formula & symmetry & method & bulk modulus [GPa] & lab value \\
\hline
rhombohedral NiCu3Al4 & R-3m & DFT-r2SCAN & 148 & - \\
TiVC2 & Fd-3m & DFT-r2SCAN & 293 & - \\
tetragonal Sr10Mg21Ge15 & I4/m & DFT (LDA) & 48 & - \\
Ba4Zn5As4O3 & Pmna & r²SCAN+rVV10 & 59 & - \\
orthorhombic Ba2VAs3 & Pnma & DFT-r2SCAN & 38 & - \\
cubic CoTeSe & P213 & DFT-r2SCAN & 75 & - \\
monoclinic NiFe2(PO4)2 & P21/c & r²SCAN+U & 101 & - \\
orthorhombic Hg3Te2Se & Imm2 & r²SCAN+rVV10 & 46 & - \\
trigonal Li2GaC3 & P-3m1 & r²SCAN+rVV10 & 85 & - \\
NbCoRu & P63/mmc & DFT-r2SCAN & 249 & - \\
Fe12Al4C3 & Im-3m & DFT-r2SCAN & 156 & - \\
LaPd6ThSe4S4 & P23 & DFT-r2SCAN & 103 & - \\
La2FePd6 & Fm-3m & DFT-r2SCAN & 116 & - \\
triclinic Na2CaMo6Se8 & P1 & DFT-r2SCAN & 39 & - \\
VWO5 & C2/m & r²SCAN+U+rVV10 & 143 & - \\
tetragonal NaAgBeSiS4 & I-4 & DFT-r2SCAN & 59 & - \\
tetragonal CuMgZnInTe4 & I-4 & r²SCAN+rVV10 & 48 & - \\
coesite (SiO2) & C2/c & r²SCAN+rVV10 & 105 & bulk modulus = 96 GPa (coesite, single crystal, 298 K, isothermal, diamond-anvil single-crystal XRD) \\
monoclinic YB3O6 & P21/c & r²SCAN+rVV10 & 136 & - \\
monoclinic NH4Cd2F5 & P21/m & r²SCAN+rVV10 & 72 & - \\
LuTi5Pt5AuGe6 & R3m & DFT-r2SCAN & 149 & - \\
Th2CdZnAs2N2 & R-3m & r²SCAN+rVV10 & 103 & - \\
monoclinic Ni2Ge & P21/m & DFT-r2SCAN & 163 & - \\
orthorhombic FeGaSi & Pmmm & r²SCAN+rVV10 & 123 & - \\
tetragonal Sr6Mn2TiGe3O18 & P4mm & DFT-r2SCAN & 192 & - \\
rhombohedral GeSi3 & R-3m & DFT-r2SCAN & 91 & - \\
monoclinic K2Rh3Te6 & C2/m & r²SCAN+rVV10 & 37 & - \\
tetragonal CrTi2O6 & I41/amd & DFT-r2SCAN & 205 & - \\
orthorhombic YAlTe3 & Cmc21 & r²SCAN+rVV10 & 26 & - \\
rhombohedral Th5InAs4 & R-3m & DFT-r2SCAN & 94 & - \\
RuIr2Al2Si & P4mm & DFT-PBEsol & 251 & - \\
hexagonal RbHf5Zr2N8 & P-6m2 & DFT-r2SCAN & 204 & - \\